DFT results

Task: estimate the HSE06 result for Cr2PtB2 (Immm) (on the lattice of Cr2NiB2).
Answer: near-Fermi-level density of states (DOS, window half-width ≈ 0.2 eV) 0.343 states/eV per atom

Task: estimate the rev-vdW-DF2 result for MoAg2Br6 (R-3) (+1% strain along the [11-20] axis, no transverse cell relaxation).
Answer: near-Fermi-level density of states (DOS, window half-width ≈ 0.2 eV) 0.524 states/eV per atom, spin polarization near the Fermi level 99.87 %, largest on-site spin moment 1.774 μ_B, energy relative to the unstrained structure 0.237 meV atom⁻¹ and σ (uniaxial, tension positive) 0.406 GPa

Q: What does HSE06 give for CuPtCo5 (I4mm) (remark: doubtful: the cell isn't fully relaxed)?
A: The near-Fermi-level density of states (DOS, window half-width ≈ 0.2 eV) is 0.411 states/eV per atom, the spin polarization near the Fermi level is -44.79 % and the largest on-site spin moment is 2.317 μ_B.

Q: What does HISS give for RhNb8 (Fmmm)?
A: The near-Fermi-level density of states (DOS, window half-width ≈ 0.2 eV) is 0.770 states/eV per atom.